Simulation summary

Task: estimate the HSE06 result for neutral gallium on the chromium site in La<sub>2</sub>CrGa<sub>6</sub> in Fm-3m, No. 225 (36-atom host supercell) (remark: not the ground state; doubtful).
Answer: total spin magnetic moment of the cell 7.466 μB

Task: estimate the r2SCAN result for Nb<sub>2</sub>Fe in I4/mmm, No. 139.
Answer: DOS within ~0.4 eV of E<sub>F</sub> 0.752 states/eV per atom, spin polarization near E<sub>F</sub> 23.84 % and maximum local spin moment 2.086 μB

Q: What does PBEsol give for the (110) surface of MgIrAgIn in F-43m (9.1 Å film)?
A: The DOS within ~0.2 eV of E<sub>F</sub> is 0.385 states/eV per atom.

Task: estimate the HSE06 result for RbVBr<sub>3</sub> in P6<sub>3</sub>/mmc, No. 194.
Answer: magnetization M 0.60 μ_B/atom

Task: estimate the r²SCAN+rVV10 result for BaCo<sub>2</sub>S<sub>3</sub> in Cmcm, No. 63.
Answer: DOS within ~0.4 eV of E<sub>F</sub> 0.522 states/eV per atom, spin polarization near E<sub>F</sub> 0.89 % and maximum local spin moment 1.963 μB

Task: estimate the r2SCAN result for Se substituting for Te (site 2 of 3) in Sc3SiTe2 in C2/m (1 in 12).
Answer: a-axis length 7.010 Å, cell parameter along the b axis 12.12 Å, unit-cell parameter c 7.078 Å, mean distance between the dopant and its 6 nearest neighbours 2.900 Å and volume change per atom -1.106 %

Q: What does LDA give for the Ga-III(101) surface in I4/mmm, No. 139 (9.5 Å thick)?
A: The γ<sub>surf</sub> is 0.59 J m⁻².
When Ga (Cmce) is measured, the mean surface energy is 0.77 J/m² (293 K).

Task: estimate the r2SCAN result for a thin (001)-oriented layer of Mg<sub>4</sub>In<sub>5</sub>Ga (thickness: approx. 14 Å, indexing: ordered cell) (remark: doubtful).
Answer: DOS within ~0.2 eV of E<sub>F</sub> 0.365 states/eV per atom

Task: estimate the PBEsol result for a thin (110)-oriented layer of Au<sub>5</sub>CuBi<sub>4</sub> (~12 Å thick, outermost Bi replaced by Sb).
Answer: DOS within ~0.2 eV of E<sub>F</sub> 0.496 states/eV per atom

Task: estimate the WC result for the (001) surface of PbPo in Fm-3m (13.1 Å film) (remark: doubtful: it includes the strain energy of another functional's geometry).
Answer: γ<sub>surf</sub> 0.20 J m⁻²

Task: estimate the r²SCAN+D3(BJ)-ATM+SOC result for a phosphorus-on-carbon substitution in WMo<sub>2</sub>C<sub>3</sub> in P-62m, No. 189 (on 1 of 18 sublattice sites).
Answer: DOS within ~0.4 eV of E<sub>F</sub> 0.186 states/eV per atom

Q: What does LDA give for a nickel-on-copper substitution in chalcopyrite CuAlSe<sub>2</sub> in I-42d, No. 122 (25% Ni doping)?
A: The total spin magnetic moment of the cell is 1 μB and the maximum local spin moment is 0.722 μB.